{"formula": "La2S3 (lanthanum sulfide)", "sg": "Pnma, orthorhombic", "case": "biaxially strained by +0.5% in the (001) plane", "xc": "HSE03", "calculated lowest direct band-gap energy E_dir [eV]": 1.402, "experiment": "unstrained La2S3 (γ, Th3P4-defect structure, I-43d): optical gap 2.9 eV"}
{"formula": "Cd2SiMoO7", "sg": "Cm", "xc": "MACE-MPA-0 (machine-learned potential)", "Hill shear modulus [GPa]": 31.29, "VRH-averaged elastic modulus E [GPa]": 83.80, "isotropic Poisson ratio (VRH)": 0.339, "v_L (polycrystal) [km/s]": 5.156, "transverse elastic wave velocity in the polycrystal [km/s]": 2.543, "θ_D^el [K]": 349.6}
{"formula": "intermetallic Mn2Fe2PdNi3", "sg": "Pmmm, orthorhombic", "case": "uniaxial strain ε = +0.75% along [010]", "xc": "AM05", "density of states within about 0.2 eV of the Fermi energy [states/eV per atom]": 1.086, "spin polarization near E_F [%]": -48.71, "highest spin moment of any atom [Bohr magnetons]": 3.240}
{"formula": "TiIn3O6 (titanium indium oxide)", "sg": "R3, rhombohedral", "xc": "r2SCAN+rVV10", "density of states within about 0.2 eV of the Fermi energy [states/eV per atom]": 0.288, "spin polarization near E_F [%]": 74.67, "highest spin moment of any atom [Bohr magnetons]": 0.491}
{"formula": "ScGaAlN3 (scandium gallium aluminum nitride)", "sg": "I4mm, tetragonal", "case": "uniaxial strain ε = +1.5% along [110]", "xc": "PBE", "cell volume per atom [A^3/atom]": 10.1}
{"formula": "SnSSe", "sg": "P3m1, trigonal", "xc": "LDA", "cell volume per atom [A^3/atom]": 23.2}
{"formula": "NbMo3S3Se2Te3", "sg": "Pm", "case": "+1.5% uniaxial strain along [100]", "xc": "PBE+D3(BJ)", "a [Å]": 5.857, "unit cell dimension b [Å]": 3.261, "cell parameter along the c axis [Å]": 13.12, "ρ_calc [g/cm^3]": 6.754, "nearest-neighbor distance averaged over all atoms [Å]": 2.515, "shortest Se–neighbor distance in the first coordination shell [Å]": 2.521}
{"formula": "SiCO4", "sg": "C2221, orthorhombic", "case": "uniaxial strain ε = -2.4% along [001]", "xc": "PBEsol", "a [Å]": 6.286, "unit cell dimension b [Å]": 6.285, "cell parameter along the c axis [Å]": 6.088, "ρ_calc [g/cm^3]": 2.875, "nearest-neighbor distance averaged over all atoms [Å]": 1.425, "shortest Si–neighbor distance in the first coordination shell [Å]": 1.628}
{"formula": "intermetallic Pt3Cu", "sg": "Pmmm, orthorhombic", "case": "at 7.5 GPa", "xc": "PBE", "softest optical mode frequency at q = 0 (negative if unstable) [cm-1]": 70.60}
{"formula": "La5Sb3 (lanthanum antimonide)", "sg": "P63/mcm, hexagonal", "case": "fixed La5Pb3 cell", "xc": "r2SCAN", "nearest-neighbor distance averaged over all atoms [Å]": 3.313, "mean bond length between the Sb site and its 11 nearest neighbours [Å]": 3.615}
{"formula": "La3LuO6 (lanthanum lutetium oxide)", "sg": "Pm, monoclinic", "case": "shear strain of +5.4% between the [001] and [010] directions", "xc": "PET-OMat-S (machine-learned potential)", "strain energy [meV per atom]": 6.356, "τ_shear [GPa]": 2.336}
{"formula": "Hf2ZrS6 (hafnium zirconium sulfide)", "sg": "P-3m1, trigonal", "xc": "MACE-MPA-0+D3(BJ) (machine-learned potential)", "cell volume per atom [A^3/atom]": 21.7}
{"formula": "B2NP", "sg": "P-6m2, hexagonal", "xc": "rev-vdW-DF2", "softest optical mode frequency at q = 0 (negative if unstable) [cm-1]": -222.6}
{"formula": "Si2CGe", "sg": "R3m", "xc": "LDA", "cell volume per atom [A^3/atom]": 14.4}
{"formula": "Mo2Ni3P", "sg": "P63/mmc", "case": "-0.75% biaxial strain in the (10-10) plane", "xc": "PBEsol", "cell volume per atom [A^3/atom]": 11.6}
{"formula": "GeTe", "case": "sheet", "xc": "HSE06", "valence band maximum below the vacuum level [eV]": 4.88}